Calculated properties

Calculations on a freestanding (010)-oriented monoclinic ZrO₂ (P21/c) thin film with a thickness of 6 cation layers (adsorbate-free (1 × 2) surface unit cell) with LDA on r2SCAN+rVV10 geometries (remark: not checked against measurements) yield a surface energy (mean of both faces) of 1.6 J/m², an energy relative to the bulk monoclinic (P21/c) phase of 440.8 meV per cation and a magnitude of the difference between its faces' vacuum levels of 0.00 eV.
Calculations on a substrate-free brookite-type TiO₂ film ((001) orientation, 6 cation layers) (Miller indices referred to a 9.2 × 5.4 × 5.1 Å cell, 2 HCl adsorbed per 50 Å² surface cell on each side) with r2SCAN on r2SCAN+rVV10 geometries (remark: not checked against measurements) yield a surface energy (mean of both faces, relative to the crystal and free HCl at 0 K) of 0.4 J/m² and an energy change from the bare film (per HCl taken up, negative if favorable) of -1.233 eV.
With r2SCAN on r2SCAN+rVV10 geometries, we obtain for a slab model of the tetragonal Hf₀.₅Zr₀.₅O₂ (001) surface (P42/nmc, free-standing, 6 cation layers) (indices based on a 3.6 × 3.6 × 5.2 Å unit cell, layered Hf/Zr ordering, 2 adsorbed HF per face, 26 Å² surface cell) (remark: not checked against measurements; it may have no barrier to the lower form; only metastable) a surface energy (mean of both faces, relative to the crystal and free HF at 0 K) of -0.6 J/m², an energy relative to the bulk monoclinic (P21/c) phase and free HF at 0 K of -58.8 meV per cation and an energy change from the bare film (per HF taken up, negative if favorable) of -1.659 eV.
Calculations on a freestanding (100)-oriented monoclinic HfO₂ (P21/c) thin film with a thickness of 6 cation layers (both in-plane lattice parameters strained by -1.5%, bare faces) with PBEsol on r2SCAN+rVV10 geometries (remark: not checked against measurements) yield a surface energy (mean of both faces, relative to the equally strained crystal) of 1.9 J/m², an energy relative to the bulk monoclinic (P21/c) phase without strain of 533.7 meV per cation, an energy of the equally strained crystal that it was cut from relative to the bulk monoclinic (P21/c) phase without strain of 21.9 meV per cation and a magnitude of the difference between its faces' vacuum levels of 0.00 eV.
With one-shot HSE06 on r2SCAN+rVV10 orbitals and geometries, we obtain for a free-standing α-Al₂O₃(112̄0) thin film (corundum, R3̄c, 6 cation layers) (Miller indices referred to a 4.8 × 4.8 × 13.0 Å cell, 2 NH₃ adsorbed per 36 Å² surface cell on each side) (remark: not checked against measurements) a surface energy (mean of both faces, relative to the crystal and free NH3 at 0 K) of 0.9 J/m², an energy relative to the bulk α (corundum, R-3c) phase and free NH3 at 0 K of 162.4 meV per cation and an energy change from the bare film (per NH3 taken up, negative if favorable) of -1.385 eV.
Calculations on a (100)-oriented AlRh surface (space group Pm3̄m) (outer planes as cut: Al/Rh/Al/Rh at depths of 0.0/1.5/3.0/4.5 Å) with RPBE//rev-vdW-DF2 (remark: not checked against measurements) yield a surface energy (at mid-range chemical potentials) of 2.5 J/m².
With r2SCAN+rVV10//rev-vdW-DF2, we obtain for a (110)-oriented Ni₂Si surface (space group Pnma) (outer planes as cut: Ni/Ni/Ni/Si at depths of 0.0/0.2/0.6/0.8 Å, axes: 5.0 × 3.7 × 7.0 Å) (remark: not checked against measurements) a surface energy (at mid-range chemical potentials) of 2.8 J/m².
With PBEsol on r2SCAN+rVV10 geometries, we obtain for a free-standing (110) film of 4 cation layers cut from rutile (P42/mnm) GeO2 (2×1 cell, with 1 NH3 taken up on each face per 36 Å² cell) (remark: not checked against measurements) a surface energy (mean of both faces, relative to the crystal and free NH3 at 0 K) of 0.3 J/m², an energy relative to the bulk rutile (P42/mnm) phase and free NH3 at 0 K of 89.3 meV per cation and an energy change from the bare film (per NH3 taken up, negative if favorable) of -1.518 eV.